The (100) surface of orthorhombic hafnium germanate (HfGeO4) in No. 65 (film thickness 9.7 Å) was studied in r2SCAN, where its specific surface energy equals 1.23 J/m². The (110) surface of TiNiCuZn in P4mm (4.3 Å film) was studied in PBE, where its average nearest-neighbour interatomic distance equals 2.455 Å, its film thickness measured between the outermost atomic centers equals 2.634 Å and its shortest interatomic distance equals 2.341 Å. Within HSE06@PBE, an ultrathin sheet of monoclinic InGa5Te6 in No. 8 (2-layer) is found to have a theoretical VBM–CBM gap of 1.87 eV. trigonal PtSeTe in No. 156 was studied in PBEsol, where its length of lattice vector a equals 3.914 Å and its lattice constant c equals 4.932 Å. Within PBEsol, the (010) surface of orthorhombic ordered TaGe0.5Si1.5 in No. 38 (film thickness 7.0 Å) is found to have a theoretical VBM–CBM gap of 0.00 eV. Measurements on bulk TaGe0.5Si1.5 (alloy) find a band gap of 0 eV (metallic, no gap). Within rSCAN, the (11-20) surface of rhombohedral ordered Ga0.5Al0.5Sb in No. 160 (film thickness 13.0 Å) is found to have an electron affinity (EA) of 4.14 eV. As incorporated on the Ge sublattice (As(Ge)) in rhombohedral ordered CoGe0.25Si0.75 in No. 146 (1 out of 4) was studied in PBE (remark: doubtful: it includes the strain energy of another functional's geometry), where its substitutional energy equals 0.52 eV. Within PBEsol, 4H hexagonal silver is found to have a mean density of states in a window of roughly ±0.2 eV centred on EF of 0.273 states/eV per atom and a Fermi-surface average of vF of 13.58 10⁵ m/s. The (100) surface of tetragonal LaY3P4 in No. 139 (film thickness 8.7 Å) was studied in PBE, where its average nearest-neighbour interatomic distance equals 2.815 Å, its film thickness measured between the outermost atomic centers equals 5.945 Å and its shortest interatomic distance equals 2.745 Å. Within PBE, Br incorporated on the S sublattice (Br(S)) in a sheet of tin disulfide (SnS2) (1 out of 24) is found to have a vacuum work function of 5.27 eV. Within r2SCAN, a thin film exposing the (110) face of europium monoxide (EuO) (thickness ≈ 9 Å, Ce substituted for the outermost Eu) is found to have a magnetization M of 2.46 μB per atom. The (001) surface of scheelite-type barium tungstate in No. 88 (film thickness 9.7 Å) was studied in HSE06@PBE, where its ionization potential (IP) equals 8.16 eV. Within PBE+D3(BJ), an ultrathin sheet of monoclinic In2Ga4Se3S3 in No. 8 (2-layer) is found to have a theoretical VBM–CBM gap of 1.45 eV. Within SevenNet-0 (machine-learned potential), orthorhombic ordered Ta0.5Nb0.5O2 in No. 47 is found to have a volume of 12.1 Å3/atom. normal spinel magnesium orthostannate was studied in PBE, where its Voigt–Reuss–Hill shear modulus equals 66.92 GPa, its modulus of elasticity (Hill average) equals 173.2 GPa, its elastic tensor component C11 equals 192.7 GPa, its elastic tensor component C12 equals 113.5 GPa, its elastic tensor component C44 equals 95.11 GPa and its isotropic Poisson ratio (VRH) equals 0.294. Within MACE-MPA-0 (machine-learned potential), Zr2CN in P4/mmm is found to have a volume of 12.6 Å3/atom. The (11-20) surface of trigonal RbLi2H3 in No. 164 (film thickness 6.7 Å) was studied in HSE06 (remark: doubtful: the cells may differ in a second way, such as a distortion that only some of them made, so their differences needn't come from the stated change), where its theoretical VBM–CBM gap equals 3.21 eV. tetragonal Ga2AlNAs2 in No. 119 was studied in PET-OMat-S+D3(BJ) (machine-learned potential), where its volume equals 18.5 Å3/atom. Ti incorporated on the Cr sublattice (Ti(Cr)) (next to 1 C) in tetragonal Nb2Cr2CN in No. 99 (1 out of 8) was studied in PBEsol, where its mean density of states in a window of roughly ±0.4 eV centred on EF equals 0.497 states/eV per atom. Within LDA, an ultrathin sheet of ZnSnBr6 is found to have a theoretical VBM–CBM gap of 1.97 eV. Within SevenNet-l3i5 (machine-learned potential), trigonal Ta2Nb4C3 in No. 164 is found to have a Voigt–Reuss–Hill shear modulus of 83.90 GPa, a modulus of elasticity (Hill average) of 222.6 GPa, an elastic tensor component C11 of 325.5 GPa, an elastic tensor component C12 of 121.5 GPa, an elastic tensor component C13 of 159.7 GPa and an elastic tensor component C33 of 415.3 GPa. Within PBEsol, Al5PSb4 in Imm2 is found to have an electron effective mass of 0.41 m0. As substituting for S in a sheet of TiSSe (1 in 12) was studied in PBEsol (remark: doubtful), where its substitutional energy equals 2.10 eV. SnSi3C4 in P-43m was studied in PBEsol, where its mh* (harmonic average over directions) equals 0.592 m0, its Voigt–Reuss–Hill shear modulus equals 147.7 GPa, its modulus of elasticity (Hill average) equals 354.2 GPa, its highest Γ-point phonon frequency of the simulation cell equals 781.9 cm⁻¹, its ΔE_mix vs. F-43m SiC and F-43m SnC equals 87.70 meV per atom and its isotropic Poisson ratio (VRH) equals 0.199.